DFT results

PET-MAD-S 1.6 (machine-learned potential) predicts that Cd3Zn5S6Se2 in P3m1 has a single-crystal elastic constant C44 of 18.24 GPa, a Voigt-Reuss-Hill Poisson ratio ν_VRH of 0.338, a polycrystalline longitudinal sound velocity of 4.508 km/s, a transverse wave speed cT in a polycrystalline solid of 2.232 km/s and a Debye temperature ΘD from the average sound velocity of 264.5 K.

PBEsol predicts that cubic antiperovskite Ca3GeO in Pm-3m has a formation enthalpy of -1.62 eV/atom.

MS0 gives C₂H₆Hg₂O₆S₂ in No. 15 a me* of 0.65 m_e.

MACE-MPA-0 (machine-learned potential) predicts that PbB₂ZrO₆ in No. 148 (remark: without LO-TO splitting) has a highest Γ-point phonon frequency of 1156 cm^-1.

mBEEF gives MnIrO₄ (manganese iridium oxide) in No. 10 (biaxial ε∥ = -2%, (100) plane) (remark: doubtful) a N(E) within ~0.2 eV of EF of 0.411 states/eV per atom, a near-EF spin polarization of 66.37 % and a maximum local spin moment of 2.918 Bohr magnetons.

PET-OMat-S+D3(BJ) (machine-learned potential) predicts that NaCaLuH₆ (sodium calcium lutetium hydride) in No. 174 (+1.6% biaxial strain in (11-20), no Poisson relaxation) has an energy relative to the unstrained structure of 2.148 meV per atom and an average in-plane stress (σxx + σyy)/2 (tensile > 0) of 2.052 GPa.

LDA gives Hg2AgSb in Amm2 a calculated band gap Eg of 0.00 eV.

MACE-MPA-0 (machine-learned potential) gives Ca₂IrInO₆ (calcium iridium indium oxide) in No. 12 a volume of 12.8 Å^3/atom.

PBEsol predicts that Ca₂PdAu₃Ga₂ intermetallic in No. 156 has a volume of 19.7 Å^3/atom.

r2SCAN predicts that MgZrCuRh intermetallic in No. 111 has a formation enthalpy of -0.42 eV/atom.

MACE-MPA-0 (machine-learned potential) predicts that MnPdGa2 in P4/mmm (remark: not the ground state) has a min. optical phonon freq. at Γ (imag. as negative) of 79.19 cm^-1.

LDA gives VTe₂ (vanadium telluride) in No. 186 (under 0.5 GPa) (remark: doubtful) a maximum local spin moment of 0.000 Bohr magnetons.